Relaxed structures from a DFT study of Al on Si's site next to interstitial C in SiC (P63mc)

They can include metastable forms and reference structures, such as a clean host or a free molecule. Learned potentials proposed many of the starting structures, and made any amorphous part.

A periodic cell (AlC201Si199, net moment 1 μB), relaxed in DD-r2SCAN (15.1% exact exchange):
401
Lattice="15.3472 0 0 -7.6736 13.291 0 0 0 20.0951" pbc="T T T"
Si -0.001 0.001 -0.002
Si 3.068 0.001 -0.001
Si 1.534 2.659 -0.001
Si 0.001 5.317 0
Si 3.07 5.317 -0.001
Si 6.138 5.317 -0.002
Si -1.533 7.975 0
Si 1.536 7.974 0
Si 4.604 7.974 -0.001
Si -6.14 10.634 -0.001
Si -3.069 10.633 -0.001
Si 0.001 10.632 0
Si 3.069 10.632 0
Si 6.138 10.633 -0.001
C 0 0 1.881
C 3.068 0.001 1.881
C -1.532 2.66 1.879
C 1.536 2.659 1.882
C 4.603 2.659 1.881
C 7.673 2.657 1.88
C 10.745 2.657 1.879
C -3.068 5.318 1.88
C 0.001 5.317 1.883
C 3.071 5.316 1.884
C 6.139 5.316 1.882
C 9.209 5.317 1.88
C -4.603 7.976 1.879
C -1.533 7.975 1.883
C 1.536 7.974 1.884
C 4.605 7.974 1.884
C 7.673 7.975 1.881
C -6.14 10.634 1.881
C -3.069 10.633 1.881
C 0 10.631 1.883
C 3.07 10.631 1.883
C 6.139 10.632 1.882
C -1.536 13.289 1.879
C 1.534 13.289 1.88
C 4.604 13.288 1.879
Si 0.001 1.772 2.509
Si 3.069 1.772 2.51
Si 6.137 1.769 2.504
Si 9.21 1.77 2.505
Si 12.283 1.769 2.502
Si -1.534 4.431 2.51
Si 1.536 4.431 2.512
Si 4.605 4.43 2.511
Si 7.674 4.43 2.505
Si 10.746 4.431 2.505
Si -3.068 7.09 2.509
Si 0.001 7.089 2.512
Si 3.07 7.088 2.512
Si 6.14 7.088 2.511
Si 9.21 7.092 2.504
Si -4.605 9.749 2.508
Si -1.535 9.747 2.51
Si 1.535 9.746 2.512
Si 4.604 9.746 2.512
Si 7.674 9.747 2.51
Si -6.14 12.406 2.509
Si -3.071 12.405 2.508
Si -0.001 12.403 2.509
Si 3.069 12.404 2.51
Si 6.14 12.404 2.509
C 0.004 1.772 4.397
C 3.07 1.772 4.399
C 6.133 1.766 4.391
C 9.211 1.769 4.394
C 12.29 1.765 4.386
C -1.534 4.432 4.4
C 1.537 4.431 4.402
C 4.607 4.429 4.403
C 7.675 4.43 4.394
C 10.747 4.43 4.394
C -3.069 7.093 4.397
C 0.001 7.089 4.402
C 3.071 7.087 4.403
C 6.142 7.087 4.403
C 9.211 7.097 4.39
C -1.536 9.748 4.399
C 1.535 9.746 4.402
C 4.605 9.745 4.402
C 7.674 9.747 4.399
C -4.606 9.751 4.395
C -6.14 12.406 4.399
C -3.074 12.404 4.395
C -0.003 12.403 4.397
C 3.069 12.403 4.4
C 6.141 12.402 4.397
Si -0.001 0.001 5.02
Si 3.067 0 5.019
Si 10.762 2.647 4.997
Si -1.529 2.657 5.018
Si 1.536 2.658 5.021
Si 4.603 2.654 5.019
Si 7.666 2.65 4.997
Si -3.068 5.322 5.02
Si 0.001 5.317 5.023
Si 3.072 5.315 5.023
Si 6.143 5.314 5.023
Si 9.211 5.327 4.997
Si -4.602 7.982 5.017
Si -1.534 7.977 5.021
Si 1.536 7.974 5.023
Si 4.606 7.973 5.023
Si 7.677 7.977 5.019
Si -6.14 10.635 5.019
Si -3.072 10.634 5.017
Si -0.001 10.632 5.021
Si 3.07 10.631 5.023
Si 6.14 10.632 5.021
Si -1.54 13.286 5.017
Si 1.531 13.287 5.02
Si 4.608 13.286 5.018
C 3.064 0 6.904
C 15.345 0.001 6.904
C 7.661 2.648 6.879
C 10.782 2.636 6.873
C -1.525 2.658 6.896
C 1.538 2.657 6.904
C 4.605 2.652 6.905
C -3.068 5.329 6.902
C 0.004 5.318 6.907
C 3.075 5.314 6.908
C 6.146 5.313 6.915
C 9.211 5.333 6.879
C -4.602 7.989 6.898
C -1.533 7.979 6.905
C 1.538 7.973 6.907
C 4.609 7.971 6.908
C 7.679 7.977 6.905
C -6.141 10.638 6.904
C -3.075 10.636 6.899
C -0.003 10.629 6.905
C 3.07 10.629 6.907
C 6.141 10.63 6.904
C -1.546 13.282 6.898
C 1.524 13.284 6.902
C 4.609 13.283 6.896
Si 9.253 3.519 7.385
Si 1.53 0.886 7.534
Si 4.598 0.878 7.534
Si 7.659 0.863 7.538
Si 10.741 0.861 7.533
Si 13.808 0.889 7.532
Si 0.005 3.544 7.534
Si 3.071 3.541 7.533
Si 6.139 3.534 7.528
Si 12.298 3.558 7.533
Si -1.529 6.209 7.537
Si 1.54 6.201 7.536
Si 4.61 6.199 7.537
Si 7.683 6.207 7.528
Si 10.755 6.226 7.538
Si -3.066 8.871 7.533
Si 0.003 8.859 7.536
Si 3.073 8.857 7.536
Si 6.143 8.861 7.533
Si 9.212 8.87 7.534
Si -4.607 11.521 7.534
Si -1.542 11.511 7.533
Si 1.532 11.51 7.537
Si 4.607 11.514 7.534
Si 7.671 11.523 7.534
C 8.944 2.96 9.254
C 9.582 4.065 9.253
C 7.588 0.737 9.432
C 10.732 0.766 9.388
C 1.525 0.887 9.426
C 4.586 0.871 9.428
C 13.801 0.893 9.424
C 0.025 3.548 9.425
C 3.067 3.541 9.425
C 6.119 3.517 9.427
C 12.376 3.613 9.388
C -1.506 6.228 9.426
C 1.551 6.2 9.426
C 4.626 6.19 9.428
C 7.687 6.233 9.427
C 10.829 6.351 9.432
C 3.079 8.848 9.426
C -3.042 8.898 9.423
C 0.011 8.854 9.425
C 6.141 8.864 9.425
C 9.212 8.884 9.428
C -4.61 11.522 9.427
C -1.554 11.477 9.423
C 1.527 11.482 9.426
C 4.614 11.495 9.425
C 7.667 11.527 9.426
Si 15.334 0.008 10.046
Si 4.574 2.644 10.05
Si -1.514 2.677 10.04
Si 1.537 2.658 10.048
Si -3.036 5.349 10.042
Si 0.013 5.321 10.045
Si 3.081 5.313 10.047
Si -1.522 7.987 10.047
Si 1.543 7.97 10.046
Si 4.613 7.967 10.047
Si 7.671 8.008 10.05
Si -6.146 10.65 10.05
Si -0.004 10.615 10.047
Si 3.072 10.619 10.045
Si 6.14 10.631 10.048
Si 1.524 13.246 10.042
Si -4.623 13.289 10.05
Si 4.598 13.263 10.04
Si 7.465 2.436 10.115
Al 10.903 2.566 10.084
Si 6.162 5.303 10.052
Si 9.297 5.608 10.115
Si -4.563 8.063 10.056
Si -3.075 10.636 10.051
Si -1.591 13.211 10.056
C 3.06 0 11.936
C 12.272 0.001 11.932
C 15.34 0.004 11.932
C -1.539 2.663 11.932
C 1.532 2.659 11.933
C 4.597 2.652 11.936
C -3.065 5.327 11.932
C 0.004 5.319 11.931
C 3.075 5.314 11.931
C 6.146 5.313 11.93
C -4.6 7.998 11.943
C -1.533 7.98 11.933
C 1.538 7.973 11.931
C 4.609 7.971 11.931
C 7.676 7.984 11.935
C -6.143 10.641 11.936
C -3.075 10.636 11.938
C -0.004 10.629 11.933
C 3.07 10.628 11.931
C 6.137 10.635 11.933
C -1.553 13.276 11.943
C 1.528 13.282 11.932
C 7.656 2.633 11.952
C 10.733 2.664 12.015
C 9.222 5.344 11.951
Si 7.677 4.428 12.546
Si -0.007 1.776 12.561
Si 3.059 1.77 12.566
Si 6.115 1.753 12.587
Si 9.216 1.761 12.572
Si 12.27 1.776 12.578
Si -1.534 4.434 12.56
Si 1.535 4.431 12.56
Si 4.605 4.427 12.561
Si 10.756 4.429 12.572
Si -3.067 7.096 12.563
Si 0.001 7.09 12.56
Si 3.072 7.087 12.56
Si 6.143 7.09 12.561
Si 9.213 7.119 12.587
Si -1.538 9.749 12.564
Si 1.534 9.745 12.56
Si 4.604 9.746 12.56
Si -4.607 9.761 12.574
Si 7.67 9.756 12.566
Si -6.149 12.411 12.564
Si -3.083 12.401 12.574
Si -0.005 12.399 12.563
Si 3.067 12.402 12.56
Si 6.132 12.409 12.561
C 4.606 4.429 14.45
C 7.68 4.427 14.441
C 3.071 7.088 14.45
C 6.141 7.088 14.45
C -0.002 1.774 14.452
C 3.066 1.772 14.455
C 6.131 1.767 14.465
C 9.2 1.765 14.463
C 12.284 1.769 14.466
C -1.535 4.433 14.452
C 1.535 4.431 14.45
C 10.745 4.441 14.463
C -3.07 7.094 14.454
C 0 7.09 14.45
C 9.209 7.098 14.465
C -1.538 9.749 14.454
C 1.534 9.746 14.45
C 4.604 9.746 14.45
C 7.672 9.75 14.455
C -4.607 9.753 14.46
C -6.144 12.408 14.454
C -3.077 12.404 14.46
C -0.004 12.403 14.454
C 3.067 12.404 14.452
C 6.136 12.405 14.452
Si 3.064 0.001 15.077
Si 12.276 -0.001 15.076
Si 15.343 0.003 15.073
Si -1.535 2.66 15.076
Si 1.532 2.66 15.073
Si 4.599 2.658 15.078
Si 7.673 2.655 15.075
Si 10.742 2.659 15.07
Si -3.068 5.321 15.076
Si 0 5.318 15.071
Si 3.07 5.316 15.071
Si 6.143 5.314 15.068
Si 9.211 5.319 15.075
Si -4.601 7.981 15.079
Si -1.534 7.976 15.073
Si 1.535 7.975 15.071
Si 4.604 7.974 15.071
Si 7.671 7.98 15.078
Si -6.142 10.637 15.077
Si -3.071 10.634 15.079
Si -0.001 10.632 15.073
Si 3.068 10.633 15.071
Si 6.136 10.635 15.073
Si -1.539 13.285 15.079
Si 1.531 13.288 15.076
C 3.067 0.001 16.959
C 15.345 0.001 16.957
C -1.534 2.66 16.959
C 1.533 2.659 16.956
C 4.602 2.659 16.959
C 7.671 2.659 16.957
C 10.742 2.659 16.956
C -3.068 5.319 16.959
C 0.001 5.318 16.955
C 3.07 5.316 16.955
C 6.14 5.316 16.952
C 9.206 5.318 16.957
C -4.604 7.977 16.96
C -1.534 7.975 16.957
C 1.535 7.974 16.955
C 4.604 7.974 16.955
C 7.672 7.976 16.959
C -6.141 10.635 16.959
C -3.07 10.633 16.96
C 0 10.632 16.957
C 3.069 10.632 16.955
C 6.137 10.633 16.956
C -1.536 13.29 16.96
C 1.533 13.289 16.959
C 4.603 13.29 16.959
Si 1.532 0.888 17.585
Si 4.602 0.886 17.586
Si 7.673 0.886 17.585
Si 10.742 0.886 17.584
Si 13.81 0.887 17.585
Si 0 3.546 17.585
Si 3.068 3.545 17.585
Si 6.138 3.545 17.584
Si 9.208 3.545 17.583
Si 12.277 3.545 17.584
Si -1.533 6.203 17.585
Si 1.535 6.203 17.583
Si 4.605 6.202 17.582
Si 7.673 6.203 17.584
Si 10.743 6.203 17.585
Si -3.068 8.861 17.587
Si 0.001 8.86 17.584
Si 3.069 8.86 17.583
Si 6.137 8.862 17.585
Si 9.207 8.862 17.586
Si -4.605 11.52 17.586
Si -1.534 11.518 17.587
Si 1.535 11.517 17.585
Si 4.602 11.518 17.585
Si 7.671 11.521 17.585
C 1.533 0.887 19.474
C 4.603 0.886 19.474
C 7.673 0.886 19.473
C 10.742 0.886 19.473
C 13.812 0.887 19.474
C 0.001 3.546 19.474
C 3.069 3.545 19.474
C 6.138 3.545 19.473
C 9.208 3.545 19.473
C 12.278 3.545 19.473
C -1.533 6.203 19.474
C 1.536 6.203 19.474
C 4.605 6.202 19.472
C 7.673 6.203 19.473
C 10.743 6.203 19.473
C -3.068 8.861 19.475
C 0.001 8.86 19.474
C 3.07 8.86 19.474
C 6.138 8.861 19.474
C 9.208 8.861 19.474
C -4.605 11.519 19.475
C -1.534 11.518 19.475
C 1.535 11.517 19.474
C 4.603 11.518 19.474
C 7.672 11.52 19.474
Si 6.139 -0.001 20.092
Si 9.208 -0.001 20.093
Si 12.277 -0.001 20.092
Si -1.534 2.659 20.092
Si 4.603 2.659 20.093
Si 7.673 2.658 20.092
Si 10.743 2.658 20.092
Si -3.068 5.317 20.093
Si 9.208 5.317 20.092
Si -4.603 7.975 20.092
Si 7.672 7.975 20.093

A periodic cell (AlC201Si199, charge -1), relaxed in DD-r2SCAN (15.1% exact exchange):
401
Lattice="15.3472 0 0 -7.6736 13.291 0 0 0 20.0951" pbc="T T T"
Si -0.001 0.001 -0.001
Si 3.069 0.001 0
Si 9.208 -0.001 -0.002
Si -1.534 2.66 -0.002
Si 1.534 2.659 0
Si -3.069 5.317 -0.001
Si 0 5.317 0.001
Si 3.069 5.317 0
Si -1.534 7.975 0.001
Si 1.535 7.974 0.001
Si 4.604 7.975 0
Si -6.14 10.633 0
Si -3.069 10.633 0
Si 0.001 10.632 0.001
Si 3.069 10.632 0.001
Si 6.137 10.633 0
C 0 0 1.881
C 3.069 0 1.881
C -1.532 2.66 1.878
C 1.535 2.659 1.882
C 4.602 2.659 1.878
C 7.672 2.657 1.876
C 10.745 2.657 1.878
C -3.068 5.318 1.88
C 0.001 5.317 1.884
C 3.07 5.317 1.883
C 6.137 5.318 1.878
C 9.209 5.318 1.876
C -4.602 7.977 1.877
C -1.534 7.975 1.883
C 1.535 7.974 1.884
C 4.604 7.974 1.883
C 7.672 7.976 1.878
C -6.14 10.634 1.881
C -3.069 10.633 1.881
C 0 10.632 1.883
C 3.069 10.632 1.884
C 6.138 10.632 1.882
C -1.536 13.288 1.876
C 1.534 13.289 1.879
C 4.604 13.288 1.878
Si 0.001 1.773 2.511
Si 3.069 1.773 2.511
Si 6.135 1.769 2.503
Si 9.208 1.771 2.508
Si 12.282 1.77 2.504
Si -1.535 4.431 2.513
Si 1.535 4.431 2.514
Si 4.605 4.43 2.512
Si 7.672 4.431 2.503
Si 10.744 4.431 2.508
Si -3.07 7.089 2.511
Si 0 7.089 2.514
Si 3.07 7.088 2.514
Si 6.14 7.088 2.512
Si 9.209 7.093 2.503
Si -4.604 9.747 2.51
Si -1.535 9.747 2.513
Si 1.535 9.747 2.514
Si 4.604 9.747 2.514
Si 7.673 9.747 2.511
Si -6.14 12.405 2.511
Si -3.07 12.405 2.51
Si -0.001 12.405 2.511
Si 3.069 12.405 2.513
Si 6.139 12.404 2.511
C 0.003 1.772 4.397
C 3.069 1.772 4.398
C 6.13 1.765 4.381
C 9.208 1.772 4.391
C 12.29 1.765 4.383
C -1.536 4.432 4.402
C 1.535 4.431 4.402
C 4.605 4.429 4.402
C 7.67 4.432 4.382
C 10.743 4.43 4.391
C -3.07 7.092 4.398
C 0 7.089 4.403
C 3.071 7.088 4.403
C 6.141 7.088 4.402
C 9.21 7.1 4.381
C -4.605 9.75 4.396
C -1.536 9.747 4.4
C 1.534 9.747 4.403
C 4.604 9.746 4.402
C 7.674 9.748 4.398
C -6.14 12.406 4.399
C -3.072 12.404 4.396
C -0.003 12.404 4.398
C 3.068 12.405 4.401
C 6.141 12.402 4.397
Si -0.001 0 5.022
Si 3.068 0 5.021
Si 6.135 0 5.021
Si 9.203 0.004 5.025
Si 10.76 2.649 5.004
Si -1.532 2.657 5.023
Si 1.536 2.657 5.023
Si 4.606 2.654 5.021
Si 7.661 2.657 5
Si -0.001 5.316 5.026
Si 3.071 5.315 5.025
Si 6.144 5.314 5.025
Si 9.203 5.328 5
Si 12.272 5.319 5.025
Si -4.606 7.978 5.021
Si -1.537 7.976 5.024
Si 1.535 7.974 5.025
Si 4.607 7.974 5.025
Si 7.678 7.976 5.021
Si -6.139 10.634 5.021
Si -3.072 10.634 5.02
Si -0.002 10.634 5.024
Si 3.069 10.634 5.026
Si 6.141 10.633 5.023
Si 4.607 13.289 5.023
C 0 0 6.905
C 3.066 -0.001 6.904
C 9.198 -0.001 6.904
C 10.799 2.626 6.861
C -1.523 2.658 6.899
C 1.539 2.657 6.905
C 4.603 2.653 6.905
C 7.654 2.662 6.854
C -3.073 5.326 6.904
C 0.002 5.317 6.909
C 3.073 5.315 6.909
C 6.14 5.316 6.912
C 9.195 5.332 6.854
C -4.604 7.98 6.901
C -1.534 7.978 6.907
C 1.537 7.973 6.908
C 4.608 7.973 6.908
C 7.677 7.978 6.905
C -6.14 10.636 6.904
C -3.073 10.635 6.901
C -0.002 10.631 6.906
C 3.07 10.631 6.908
C 6.142 10.629 6.905
C -1.539 13.288 6.901
C 4.61 13.281 6.899
Si 1.533 0.886 7.534
Si 4.604 0.88 7.533
Si 7.671 0.897 7.545
Si 10.738 0.873 7.54
Si 13.808 0.889 7.533
Si 0.005 3.541 7.536
Si 3.074 3.54 7.534
Si 6.152 3.533 7.522
Si 9.284 3.501 7.454
Si 12.287 3.555 7.54
Si -1.536 6.205 7.538
Si 1.538 6.2 7.536
Si 4.612 6.198 7.537
Si 7.69 6.197 7.522
Si 10.732 6.199 7.545
Si -3.071 8.866 7.534
Si 0.001 8.86 7.536
Si 3.073 8.859 7.536
Si 6.145 8.859 7.534
Si 9.213 8.864 7.533
Si -4.606 11.52 7.533
Si -1.539 11.518 7.534
Si 1.532 11.519 7.538
Si 4.609 11.517 7.535
Si 7.673 11.521 7.534
C 8.969 2.91 9.194
C 9.638 4.068 9.194
C 7.589 0.742 9.438
C 10.748 0.755 9.393
C 1.529 0.886 9.426
C 4.588 0.872 9.428
C 13.808 0.889 9.426
C 0.033 3.546 9.426
C 3.073 3.54 9.425
C 6.127 3.518 9.425
C 12.394 3.605 9.394
C -1.507 6.226 9.427
C 1.551 6.2 9.426
C 4.626 6.19 9.427
C 7.691 6.226 9.425
C 10.826 6.347 9.438
C 3.08 8.848 9.426
C -3.044 8.897 9.425
C 0.011 8.855 9.426
C 6.144 8.86 9.425
C 9.213 8.882 9.428
C -4.608 11.521 9.427
C -1.553 11.479 9.425
C 1.528 11.483 9.427
C 4.619 11.49 9.426
C 7.671 11.524 9.426
Si 15.338 0.005 10.045
Si 4.588 2.646 10.046
Si -1.509 2.674 10.04
Si 1.543 2.658 10.046
Si -3.042 5.341 10.037
Si 0.013 5.319 10.043
Si 3.083 5.312 10.045
Si 6.169 5.299 10.045
Si -1.524 7.985 10.045
Si 1.543 7.97 10.045
Si 4.615 7.965 10.045
Si 7.676 7.994 10.046
Si -6.144 10.645 10.048
Si -3.073 10.635 10.049
Si -0.003 10.618 10.045
Si 3.074 10.621 10.043
Si 6.143 10.626 10.046
Si -4.618 13.289 10.048
Si 1.527 13.255 10.037
Si 4.603 13.26 10.04
Si 7.513 2.46 10.114
Al 10.878 2.58 10.055
Si 9.3 5.554 10.114
Si -4.566 8.054 10.056
Si -1.584 13.218 10.056
C 3.063 -0.001 11.936
C 12.276 -0.001 11.934
C 15.343 0.003 11.933
C -1.535 2.66 11.934
C 1.535 2.657 11.933
C 4.6 2.651 11.936
C -3.065 5.325 11.932
C 0.004 5.318 11.931
C 3.075 5.314 11.931
C 6.147 5.312 11.929
C -4.6 7.997 11.946
C -1.533 7.979 11.933
C 1.538 7.972 11.931
C 4.609 7.971 11.931
C 7.677 7.982 11.936
C -6.141 10.639 11.936
C -3.074 10.636 11.938
C -0.003 10.629 11.933
C 3.071 10.629 11.931
C 6.139 10.633 11.933
C -1.552 13.276 11.946
C 1.53 13.283 11.932
C 7.654 2.635 11.965
C 10.733 2.664 12.007
C 9.219 5.345 11.965
Si -0.005 1.775 12.56
Si 3.063 1.77 12.563
Si 6.121 1.755 12.586
Si 9.216 1.766 12.569
Si 12.268 1.778 12.57
Si -1.535 4.432 12.557
Si 1.536 4.43 12.558
Si 4.608 4.426 12.558
Si 7.679 4.427 12.551
Si 10.752 4.427 12.569
Si -3.068 7.093 12.561
Si 0.001 7.089 12.557
Si 3.073 7.087 12.557
Si 6.145 7.087 12.558
Si 9.214 7.113 12.586
Si -1.537 9.748 12.562
Si 1.535 9.746 12.557
Si 4.605 9.746 12.558
Si -4.606 9.758 12.572
Si 7.672 9.753 12.563
Si -6.146 12.409 12.562
Si -3.08 12.401 12.572
Si -0.003 12.401 12.561
Si 3.067 12.404 12.557
Si 6.134 12.408 12.56
C 4.607 4.428 14.45
C 7.678 4.428 14.447
C 0 7.089 14.45
C 3.071 7.088 14.449
C 6.142 7.088 14.45
C 1.534 9.746 14.45
C 4.604 9.746 14.45
C 0 1.773 14.453
C 3.067 1.772 14.454
C 6.13 1.766 14.467
C 9.201 1.765 14.464
C 12.284 1.769 14.463
C -1.534 4.432 14.452
C 1.536 4.431 14.45
C 10.746 4.44 14.464
C -3.069 7.093 14.454
C 9.209 7.1 14.468
C -1.537 9.748 14.454
C 7.673 9.749 14.454
C -4.606 9.753 14.461
C -6.143 12.407 14.454
C -3.076 12.404 14.461
C -0.004 12.403 14.454
C 3.068 12.404 14.452
C 6.138 12.405 14.452
Si 3.065 0 15.076
Si 12.277 0 15.073
Si 15.344 0.002 15.072
Si -1.535 2.659 15.073
Si 1.533 2.659 15.071
Si 4.6 2.657 15.077
Si 7.673 2.654 15.073
Si 10.742 2.659 15.068
Si -3.069 5.32 15.074
Si 0 5.317 15.069
Si 3.071 5.316 15.069
Si 6.143 5.314 15.068
Si 9.211 5.319 15.073
Si -4.601 7.981 15.078
Si -1.534 7.976 15.071
Si 1.535 7.974 15.069
Si 4.605 7.974 15.069
Si 7.672 7.979 15.077
Si -6.141 10.637 15.076
Si -3.071 10.634 15.078
Si -0.001 10.632 15.071
Si 3.069 10.633 15.069
Si 6.137 10.635 15.071
Si -1.538 13.286 15.078
Si 1.532 13.289 15.074
C -0.002 0.001 16.957
C 3.067 0.001 16.959
C -1.534 2.66 16.958
C 1.534 2.659 16.956
C 4.602 2.659 16.959
C 7.671 2.659 16.958
C 10.743 2.659 16.956
C -3.067 5.319 16.959
C 0.001 5.317 16.955
C 3.07 5.317 16.954
C 6.139 5.316 16.953
C 9.207 5.318 16.958
C -4.603 7.977 16.961
C -1.533 7.975 16.956
C 1.535 7.974 16.955
C 4.604 7.974 16.954
C 7.672 7.976 16.959
C -6.141 10.635 16.959
C -3.069 10.633 16.96
C 0 10.632 16.956
C 3.069 10.632 16.955
C 6.137 10.633 16.956
C -1.536 13.289 16.96
C 1.534 13.288 16.958
C 4.603 13.29 16.958
Si 1.533 0.887 17.585
Si 4.603 0.886 17.585
Si 7.674 0.885 17.584
Si 10.742 0.886 17.583
Si 13.811 0.887 17.584
Si 0 3.546 17.584
Si 3.068 3.545 17.584
Si 6.138 3.545 17.584
Si 9.208 3.544 17.583
Si 12.277 3.545 17.583
Si -1.533 6.203 17.585
Si 1.535 6.203 17.583
Si 4.604 6.202 17.582
Si 7.673 6.203 17.584
Si 10.744 6.203 17.584
Si -3.068 8.861 17.586
Si 0.001 8.86 17.584
Si 3.07 8.86 17.583
Si 6.137 8.862 17.584
Si 9.208 8.862 17.585
Si -4.605 11.519 17.586
Si -1.534 11.517 17.586
Si 1.535 11.518 17.585
Si 4.603 11.519 17.584
Si 7.671 11.52 17.585
C 1.534 0.887 19.474
C 4.603 0.886 19.473
C 7.673 0.885 19.472
C 10.743 0.886 19.472
C 13.812 0.887 19.473
C 0.001 3.546 19.473
C 3.068 3.546 19.473
C 6.138 3.545 19.472
C 9.208 3.544 19.471
C 12.278 3.545 19.472
C -1.533 6.203 19.474
C 1.535 6.203 19.473
C 4.603 6.203 19.471
C 7.672 6.203 19.472
C 10.744 6.203 19.472
C -3.068 8.861 19.474
C 0.001 8.86 19.474
C 3.069 8.86 19.473
C 6.137 8.861 19.473
C 9.208 8.861 19.473
C -4.604 11.519 19.475
C -1.534 11.517 19.474
C 1.535 11.517 19.474
C 4.603 11.518 19.473
C 7.672 11.519 19.474
Si 12.277 -0.001 20.093
Si 4.603 2.659 20.093
Si 7.673 2.658 20.091
Si 10.743 2.658 20.093
Si 6.138 5.317 20.093
Si 9.208 5.317 20.092
Si -4.603 7.975 20.092
Si 7.672 7.975 20.093
Si -1.535 13.29 20.092
